Na₂AgCl₃ in Immm, no. 71, +2% biaxial strain in (001), no Poisson relaxation | PBEsol+D3(BJ) | energy difference ΔE with respect to the unstrained lattice: 3.731 meV per atom | mean biaxial stress (tension positive): 1.588 GPa
In₂Ga₃P₄Sb in R3m, no. 160, -0.8% (0001) biaxial strain | r2SCAN meta-GGA | energy difference ΔE with respect to the unstrained lattice: 1.489 meV per atom | mean biaxial stress (tension positive): -1.256 GPa
CaSn2Se3 in Immm, +1.5% shear strain between [001] and [010] | DFT (PBEsol) | energy difference ΔE with respect to the unstrained lattice: 0.315 meV per atom | shear component of the stress tensor: 0.254 GPa
CsKBrI in R3m, no. 160, uniaxial ε_[0001] = +2%, ε_⊥ = 0 | SCAN+rVV10 | energy difference ΔE with respect to the unstrained lattice: 1.000 meV per atom | uniaxial stress (tension positive): 0.399 GPa
15R-ZnS in R3m, no. 160, +1.2% uniaxial strain parallel to [112̄0] | r2SCAN meta-GGA | energy difference ΔE with respect to the unstrained lattice: 0.833 meV per atom | uniaxial stress (tension positive): 1.133 GPa
open-framework Si (Si24), uniaxial ε_[010] = +1.6%, ε_⊥ = 0 | BEEF-vdW | energy difference ΔE with respect to the unstrained lattice: 3.225 meV per atom | uniaxial stress (tension positive): 2.969 GPa
Na2CsNbO4 in I-42m, -1% biaxial strain in the (001) plane | DFT (PBEsol) | energy difference ΔE with respect to the unstrained lattice: 1.126 meV per atom | mean biaxial stress (tension positive): -0.903 GPa
orthorhombic LaTaO₄, +1.5% (100) biaxial strain | r2SCAN meta-GGA | energy difference ΔE with respect to the unstrained lattice: 4.157 meV per atom | mean biaxial stress (tension positive): 3.175 GPa
LaNbO4 in I41/a, -0.8% biaxial strain in the (001) plane | DFT (PBEsol) | energy difference ΔE with respect to the unstrained lattice: 1.418 meV per atom | mean biaxial stress (tension positive): -2.058 GPa
GaPOS₃ in P1, no. 1, +1.2% uniaxial strain parallel to [001] | vdW-DF | energy difference ΔE with respect to the unstrained lattice: 0.236 meV per atom | uniaxial stress (tension positive): 0.301 GPa
CdHgSe₂ in Cm, no. 8, -0.75% (001) biaxial strain | DFT (PBEsol) | energy difference ΔE with respect to the unstrained lattice: 0.565 meV per atom | mean biaxial stress (tension positive): -0.433 GPa
L12 Ni₃Si, -1% uniaxial strain parallel to [110] | GFN1-xTB (tight binding) | energy difference ΔE with respect to the unstrained lattice: 0.075 meV per atom | uniaxial stress (tension positive): -0.520 GPa
CoIr₃Sb₄Te₄ in R3, no. 146, +2.4% biaxial strain in (0001), no Poisson relaxation | r2SCAN meta-GGA | energy difference ΔE with respect to the unstrained lattice: 21.50 meV per atom | mean biaxial stress (tension positive): 6.136 GPa
Pt₃SSe₂Te₃ in P3m1, no. 156, +2% uniaxial strain parallel to [11̄00] | rVV10 | energy difference ΔE with respect to the unstrained lattice: 2.854 meV per atom | uniaxial stress (tension positive): 1.969 GPa
MgAg₂SnSe₄ in P4̄2m, no. 111, +3% uniaxial strain parallel to [001] | r2SCAN meta-GGA | energy difference ΔE with respect to the unstrained lattice: 2.099 meV per atom | uniaxial stress (tension positive): 0.859 GPa
4H-Ge, +2.4% (112̄0) biaxial strain | DFT (PBEsol) | energy difference ΔE with respect to the unstrained lattice: 12.31 meV per atom | mean biaxial stress (tension positive): 3.484 GPa
BeCu₂BrCl₃ in Cm, no. 8, -2.4% biaxial strain in (010), no Poisson relaxation | DFT (PBEsol) | energy difference ΔE with respect to the unstrained lattice: 5.976 meV per atom | mean biaxial stress (tension positive): -2.059 GPa
Cs₂Rb₂BeAsP in R3m, no. 160, +2.25% biaxial strain in (0001), no Poisson relaxation | DFT (PBEsol) | energy difference ΔE with respect to the unstrained lattice: 4.166 meV per atom | mean biaxial stress (tension positive): 0.738 GPa
InSb-IV in Cmcm, +2.4% uniaxial strain along [100] | PET-OMat-S (machine-learned potential) (remark: doubtful: it relaxed to a cell whose proportions differ from the given one's by over 8%) | energy difference ΔE with respect to the unstrained lattice: 4.428 meV per atom | uniaxial stress (tension positive): 1.893 GPa
wurtzite GaN in P63mc, -1.2% uniaxial strain along [1-100] | PBEsol+D3 | energy difference ΔE with respect to the unstrained lattice: 1.367 meV per atom | uniaxial stress (tension positive): -3.263 GPa
ZnCd₂Se₃ in P3m1, no. 156, -3% uniaxial strain parallel to [0001] | DFT-LDA | energy difference ΔE with respect to the unstrained lattice: 5.444 meV per atom | uniaxial stress (tension positive): -2.216 GPa
Li2O in Pnma, +1.6% uniaxial strain along [100], other dimensions held | DFT (PBEsol) | energy difference ΔE with respect to the unstrained lattice: 0.757 meV per atom | uniaxial stress (tension positive): 2.928 GPa
Si₃Ge₂Sn in I4̄m2, no. 119, -2.4% uniaxial strain parallel to [001] | vdW-DF3-opt2 | energy difference ΔE with respect to the unstrained lattice: 3.744 meV per atom | uniaxial stress (tension positive): -2.071 GPa
Ta2O5 in Pmmn, -2% biaxial strain in the (001) plane | PET-OMat-S (machine-learned potential) | energy difference ΔE with respect to the unstrained lattice: 16.84 meV per atom | mean biaxial stress (tension positive): -9.488 GPa